Simulation summary

Bi2S6O21 (space group P-1), self-trapped hole; r²SCAN; trapping energy E_trap: 1.37 eV; level position above the VBM: 3.05 eV; lattice deformation energy: 1.68 eV
LiCaTmF6 (space group P4_2nm), self-localized hole; r²SCAN; trapping energy E_trap: 2.21 eV; level position above the VBM: 4.60 eV; lattice deformation energy: 2.39 eV; migration barrier: 0.58 eV
AcSF (space group P4/nmm), self-trapped electron; r²SCAN (remark: no self-trapped carrier was found); trapping energy E_trap: 0.00 eV
ordered ZnSe0.25S0.75 (space group R3m), excess electron self-trapped as a small polaron; r²SCAN (remark: no self-trapped carrier was found); trapping energy E_trap: 0.00 eV
InAsSe3 (space group C2/m), self-trapped electron; r2SCAN+rVV10 (remark: no self-trapped carrier was found); trapping energy E_trap: 0.00 eV
CuInSeS (space group Cc), excess electron self-trapped as a small polaron; r²SCAN (remark: no self-trapped carrier was found); trapping energy E_trap: 0.00 eV
YSc5N6 (space group C2/m), self-trapped electron; r²SCAN (remark: no self-trapped carrier was found); trapping energy E_trap: 0.00 eV
Ac3Si2S8I (space group C2/c), self-localized hole; r2SCAN+rVV10; trapping energy E_trap: 0.39 eV; level position above the VBM: 1.35 eV; lattice deformation energy: 0.96 eV
KZn4P3 (space group R-3m), excess electron self-trapped as a small polaron; r²SCAN (remark: no self-trapped carrier was found); trapping energy E_trap: 0.00 eV
tetragonal silver indium sulfide, self-localized hole; r²SCAN (remark: no self-trapped carrier was found); trapping energy E_trap: 0.00 eV
orthorhombic germanium monosulfide, excess electron self-trapped as a small polaron; r2SCAN+rVV10 (remark: no self-trapped carrier was found); trapping energy E_trap: 0.00 eV
K4(H2P2O7)2·H2O (space group C2/c), self-trapped hole; r²SCAN; trapping energy E_trap: 1.63 eV; level position above the VBM: 3.49 eV; lattice deformation energy: 1.86 eV